Simulation summary

aqueous cleavage of the Si-O bond of Si(OH)3-OC2H5 (a cluster model of deposited SiO2) by HF2⁻, 3 extra explicit H2O, [etchant] = 1 M, associative pathway | PBE0-D3(BJ)/SMD//B3LYP-D4 (remark: this method missed its lab check; in ωB97M-V/SMD it lies below a neighboring minimum, so is no barrier from that side) | ΔG(TS3, Si–O cleavage) vs. separated reactants at 25 °C: 27.0 kJ mol⁻¹